{"compound": "low-density amorphous InGaZnO₄ (5.24 g/cm³)", "system": "O atom (bonded to 1 In, 1 Ga and 2 Zn; 3.12 Å from the defect) at interstitial H (charge +1; as a hydroxyl; nearest metals Ga at 2.4 Å, Zn at 2.5 Å, Ga at 2.7 Å, Ga at 3.4 Å and Zn at 3.5 Å)", "method": "HSE06 on r2SCAN geometries", "remark": "such values missed their lab check; a learned potential made the glass; the sign means little, as η is near 1", "quadrupole coupling C_Q of ¹⁷O [MHz]": -1.67}